- Mo2CrPtN (No. 123): DFT (r2SCAN) (remark: metallic, and in good metals electrons carry most of the heat) ratio of bulk to shear moduli (K/G) 1.93, longitudinal acoustic velocity 6.05 km s⁻¹, S-wave velocity VS 3.35 km s⁻¹, Debye velocity 3.73 km s⁻¹, Debye temperature (ΘD) 470 K, glass limit of κ_lat 1.3 W m⁻¹ K⁻¹
- chlorosodalite (Na4Al3Si3O12Cl): DFT (r2SCAN) ratio of bulk to shear moduli (K/G) 1.93, longitudinal acoustic velocity 6.58 km s⁻¹, S-wave velocity VS 3.64 km s⁻¹, Debye velocity 4.06 km s⁻¹, Debye temperature (ΘD) 488 K, glass limit of κ_lat 1.3 W m⁻¹ K⁻¹
- Zn3Al (No. 47): DFT (r2SCAN) (remark: metallic, and in good metals electrons carry most of the heat) ratio of bulk to shear moduli (K/G) 6.26, longitudinal acoustic velocity 4.13 km s⁻¹, S-wave velocity VS 1.50 km s⁻¹, Debye velocity 1.70 km s⁻¹, Debye temperature (ΘD) 206 K, glass limit of κ_lat 0.66 W m⁻¹ K⁻¹
- BaAg5Se4 (No. 71): r2SCAN+rVV10 (remark: metallic, and in good metals electrons carry most of the heat) ratio of bulk to shear moduli (K/G) 3.87, longitudinal acoustic velocity 3.28 km s⁻¹, S-wave velocity VS 1.44 km s⁻¹, Debye velocity 1.62 km s⁻¹, Debye temperature (ΘD) 167 K, glass limit of κ_lat 0.41 W m⁻¹ K⁻¹
- LaY3Al8 (No. 156): DFT (r2SCAN) (remark: metallic, and in good metals electrons carry most of the heat) ratio of bulk to shear moduli (K/G) 1.32, longitudinal acoustic velocity 6.22 km s⁻¹, S-wave velocity VS 3.81 km s⁻¹, Debye velocity 4.21 km s⁻¹, Debye temperature (ΘD) 456 K, glass limit of κ_lat 1.0 W m⁻¹ K⁻¹
- Sr6Sc2Al4O15 (C2): DFT (r2SCAN) ratio of bulk to shear moduli (K/G) 1.70, longitudinal acoustic velocity 6.89 km s⁻¹, S-wave velocity VS 3.96 km s⁻¹, Debye velocity 4.40 km s⁻¹, Debye temperature (ΘD) 549 K, glass limit of κ_lat 1.5 W m⁻¹ K⁻¹
- RhNb3(PO4)6 (R3): DFT (r2SCAN) ratio of bulk to shear moduli (K/G) 1.41, longitudinal acoustic velocity 5.97 km s⁻¹, S-wave velocity VS 3.61 km s⁻¹, Debye velocity 3.99 km s⁻¹, Debye temperature (ΘD) 494 K, glass limit of κ_lat 1.3 W m⁻¹ K⁻¹
- MgSiSe3 (No. 14): r2SCAN+rVV10 ratio of bulk to shear moduli (K/G) 1.76, longitudinal acoustic velocity 3.43 km s⁻¹, S-wave velocity VS 1.95 km s⁻¹, Debye velocity 2.17 km s⁻¹, Debye temperature (ΘD) 219 K, glass limit of κ_lat 0.47 W m⁻¹ K⁻¹
- Al11O15N (No. 1): DFT (r2SCAN) ratio of bulk to shear moduli (K/G) 1.72, longitudinal acoustic velocity 10.3 km s⁻¹, S-wave velocity VS 5.89 km s⁻¹, Debye velocity 6.55 km s⁻¹, Debye temperature (ΘD) 931 K, glass limit of κ_lat 2.8 W m⁻¹ K⁻¹
- Mg3TeSe2 (Cc): r2SCAN+rVV10 ratio of bulk to shear moduli (K/G) 2.94, longitudinal acoustic velocity 4.38 km s⁻¹, S-wave velocity VS 2.12 km s⁻¹, Debye velocity 2.38 km s⁻¹, Debye temperature (ΘD) 232 K, glass limit of κ_lat 0.52 W m⁻¹ K⁻¹
- monoclinic copper germanium sulfide (No. 9): DFT (r2SCAN) ratio of bulk to shear moduli (K/G) 2.22, longitudinal acoustic velocity 5.42 km s⁻¹, S-wave velocity VS 2.87 km s⁻¹, Debye velocity 3.21 km s⁻¹, Debye temperature (ΘD) 363 K, glass limit of κ_lat 0.90 W m⁻¹ K⁻¹; vs experimental value: longitudinal speed of sound = 5.66 km/s (298 K, ultrasonic), Debye temperature = 254 K (300 K)
- NbAl10 (Fd-3m): DFT (r2SCAN) (remark: metallic, and in good metals electrons carry most of the heat) ratio of bulk to shear moduli (K/G) 2.16, longitudinal acoustic velocity 6.99 km s⁻¹, S-wave velocity VS 3.74 km s⁻¹, Debye velocity 4.18 km s⁻¹, Debye temperature (ΘD) 477 K, glass limit of κ_lat 1.2 W m⁻¹ K⁻¹
- lithium tetraiodoaluminate (LiAlI4) (No. 82): r2SCAN+rVV10 ratio of bulk to shear moduli (K/G) 1.83, longitudinal acoustic velocity 2.09 km s⁻¹, S-wave velocity VS 1.17 km s⁻¹, Debye velocity 1.31 km s⁻¹, Debye temperature (ΘD) 115 K, glass limit of κ_lat 0.22 W m⁻¹ K⁻¹
- CdPdF6 (No. 148): DFT (r2SCAN) ratio of bulk to shear moduli (K/G) 1.86, longitudinal acoustic velocity 3.32 km s⁻¹, S-wave velocity VS 1.86 km s⁻¹, Debye velocity 2.07 km s⁻¹, Debye temperature (ΘD) 259 K, glass limit of κ_lat 0.69 W m⁻¹ K⁻¹
- BaNd2PdO5 (No. 127): DFT (r2SCAN) ratio of bulk to shear moduli (K/G) 2.22, longitudinal acoustic velocity 5.35 km s⁻¹, S-wave velocity VS 2.84 km s⁻¹, Debye velocity 3.17 km s⁻¹, Debye temperature (ΘD) 382 K, glass limit of κ_lat 1.0 W m⁻¹ K⁻¹
- Sr2AgBiS4 (No. 10): r2SCAN+rVV10 ratio of bulk to shear moduli (K/G) 2.25, longitudinal acoustic velocity 4.34 km s⁻¹, S-wave velocity VS 2.29 km s⁻¹, Debye velocity 2.56 km s⁻¹, Debye temperature (ΘD) 262 K, glass limit of κ_lat 0.59 W m⁻¹ K⁻¹